Calculated properties

Formula; Symmetry; Functional; Remark; ΔE_mix vs. R-3m Ca2LaN2 and R-3m Ba2LaN2 [meV/atom]
monoclinic Ba3CaLa2N4; #6; vdW-DF-cx; doubtful: it includes the strain energy of another functional's geometry; 5.800